Computed values

monoclinic AgAu$_{4}$Ti [C2/m, #12]
functional: HSE06
remark: doubtful: it includes the strain energy of another functional's geometry
formation energy from the elements: -0.17 eV/atom

orthorhombic TlPt$_{5}$ [Cmmm, #65]
functional: BLYP
formation energy from the elements: 0.05 eV/atom

trigonal BaCa$_{2}$Te$_{3}$ [P-3m1, #164]
functional: PBEsol
formation energy from the elements: -1.66 eV/atom

MgWRh2 [P4/mmm]
functional: LDA
remark: doubtful: it includes the strain energy of another functional's geometry
formation energy from the elements: -0.33 eV/atom

cubic ZnPdRhMg [F-43m, #216]
functional: WC
formation energy from the elements: -0.57 eV/atom

In3GaP3Sb [Cm]
functional: r2SCAN
formation energy from the elements: -0.29 eV/atom

Ca3STe2 [I4/mmm]
functional: PBEsol
formation energy from the elements: -1.78 eV/atom

cesium thallium potassium iodide CsTlK2I4 [P2/m, No. 10]
functional: SevenNet-l3i5 (machine-learned potential)
formation energy from the elements: -1.40 eV/atom

tetragonal PtK$_{2}$F$_{4}$Cl$_{2}$ [I4/mmm, #139]
functional: r2SCAN
formation energy from the elements: -2.04 eV/atom

orthorhombic Ga$_{4}$PAsSb$_{2}$ [Pmm2, #25]
functional: SevenNet-0+D3(BJ) (machine-learned potential)
formation energy from the elements: -0.19 eV/atom

KRhS2 [P-3m1]
functional: AM05
formation energy from the elements: -0.74 eV/atom

tetragonal Pt$_{8}$Co [I4/mmm, #139]
functional: vdW-DF2
formation energy from the elements: -0.04 eV/atom

monoclinic Sc$_{4}$GeO$_{8}$ [C2/m, #12]
functional: r²SCAN+D3(BJ)
remark: doubtful: it includes the strain energy of another functional's geometry
formation energy from the elements: -3.32 eV/atom

CsVTe2 [C2/c]
functional: optPBE-vdW
formation energy from the elements: -0.66 eV/atom

Bi3Sb2Se [P-3m1]
functional: HSE06
remark: doubtful: it includes the strain energy of another functional's geometry
formation energy from the elements: -0.01 eV/atom

Sc2SiO5 [I41/amd]
functional: r2SCAN
formation energy from the elements: -3.52 eV/atom